crystal; symmetry; theory; result
Sc11Se12; Cmmm; r2SCAN meta-GGA; "contrast of the reflectance between polarisations at 633 nm 2 points; redness a* less yellowness b* 39.6"
orthorhombic Sc2ZrN3; Immm, #71; r2SCAN meta-GGA; "contrast of the reflectance between polarisations at 633 nm 23 points; mean ε2 of the transitions between bands from 800 to 2500 nm 0.8; mean absorption of a small sphere in water from 700 to 1350 nm 31.7 μm² per μm³; mean absorption of a small sphere in water from 400 to 700 nm 13.1 μm² per μm³"
cubic Li2CuSn; F-43m, #216; r2SCAN meta-GGA; "contrast of the reflectance between polarisations at 633 nm 0 points; mean ε2 of the transitions between bands from 800 to 2500 nm 7.4; mean absorption of a small sphere in water from 700 to 1350 nm 2.5 μm² per μm³; mean absorption of a small sphere in water from 400 to 700 nm 29.3 μm² per μm³"
orthorhombic Ba4HgO; Cmcm, #63; r2SCAN meta-GGA; contrast of the reflectance between polarisations at 633 nm 11 points
cubic Cs12K3Au4; Im-3m, #229; r2SCAN meta-GGA; "contrast of the reflectance between polarisations at 633 nm 0 points; redness a* less yellowness b* -6.4"
monoclinic LaTa2O6; C2/m, #12; r2SCAN meta-GGA; "contrast of the reflectance between polarisations at 633 nm 16 points; mean ε2 of the transitions between bands from 800 to 2500 nm 0.9; mean absorption of a small sphere in water from 700 to 1350 nm 17.8 μm² per μm³; mean absorption of a small sphere in water from 400 to 700 nm 5.9 μm² per μm³"